Within DFT-r2SCAN, an extra Cl atom in amorphous Ti35Si22N43 (in one cell, at the highest saddle of the easiest endless path, with nearby atoms Ti 2.28, Si 2.48, Ti 2.53, N 2.55, N 2.60, Ti 2.63, Ti 2.68 Å away) (remark: a learned potential made the glass; no mode is imaginary here, as the unstable one also moves the host) is found to have a lowest of the three Cl vibrational frequencies with host atoms fixed of 219 cm⁻¹, a vibrational wavenumber of Cl in the frozen host (intermediate of three modes) of 242 cm⁻¹ and a highest of the three Cl vibrational frequencies with host atoms fixed of 353 cm⁻¹.
an extra Cl atom in amorphous Ti37Al27C36 (in one cell, at the most stable site, with nearby atoms Al 2.34, Ti 2.58, Al 2.62, Al 2.69 Å away) was studied in DFT-r2SCAN (remark: a most stable site has a host atom moved to another place, and a lower one may have been missed; a learned potential made the glass), where its lowest of the three Cl vibrational frequencies with host atoms fixed equals 174 cm⁻¹, its vibrational wavenumber of Cl in the frozen host (intermediate of three modes) equals 212 cm⁻¹ and its highest of the three Cl vibrational frequencies with host atoms fixed equals 223 cm⁻¹.
atomic Cl on the stepped Mo(321) surface (Cl at its most stable site, 1.8 atoms/nm²) was studied in rev-vdW-DF2, where its lowest of the three vibrational frequencies of Cl (host atoms fixed) equals 69 cm⁻¹, its Cl local vibrational mode (LVM) frequency, middle of three, host frozen equals 158 cm⁻¹ and its highest of the three vibrational frequencies of Cl (host atoms fixed) equals 271 cm⁻¹.
one additional Cl atom incorporated in an amorphous Ru50Ta50 matrix (in one cell, at the highest saddle of the easiest endless path, with nearby atoms Ta 2.32, Ta 2.33, Ru 2.48, Ta 2.48, Ru 2.59, Ta 2.71 Å away) was studied in DFT-r2SCAN (remark: a learned potential made the glass; no mode is imaginary here, as the unstable one also moves the host), where its lowest of the three Cl vibrational frequencies with host atoms fixed equals 79 cm⁻¹, its vibrational wavenumber of Cl in the frozen host (intermediate of three modes) equals 273 cm⁻¹ and its highest of the three Cl vibrational frequencies with host atoms fixed equals 427 cm⁻¹.
Cl adsorbed on Pd(111) (Cl at its most stable site, 1.7 atoms/nm²) was studied in rev-vdW-DF2, where its lowest of the three vibrational frequencies of Cl (host atoms fixed) equals 119 cm⁻¹, its Cl local vibrational mode (LVM) frequency, middle of three, host frozen equals 124 cm⁻¹ and its highest of the three vibrational frequencies of Cl (host atoms fixed) equals 216 cm⁻¹.
the TS for inward diffusion of Cl at Al-terminated RuAl(100) (Cl at 1.4 at./nm², between its strongest binding sites 0 to 2.15 Å and 2.15 to 4.3 Å under the surface) was studied in rev-vdW-DF2 (remark: the saddle leads to a state with a displaced host atom), where its smaller of the two chlorine normal-mode frequencies transverse to the reaction path with the host immobilized equals 351 cm⁻¹ and its ν_⊥(Cl) (higher of two modes perpendicular to the path, fixed host) equals 369 cm⁻¹.
Within DFT-r2SCAN, one additional Cl atom incorporated in an amorphous Ta4N5 matrix (in one cell, at the most stable site, with nearby atoms Ta 2.52, Ta 2.54, N 2.65, N 2.65, N 2.73, Ta 2.73, Ta 2.96, Ta 3.17, Ta 3.20 Å away) (remark: a most stable site has a host atom moved to another place, and a lower one may have been missed; a learned potential made the glass) is found to have a lowest of the three Cl vibrational frequencies with host atoms fixed of 179 cm⁻¹, a vibrational wavenumber of Cl in the frozen host (intermediate of three modes) of 299 cm⁻¹ and a highest of the three Cl vibrational frequencies with host atoms fixed of 330 cm⁻¹.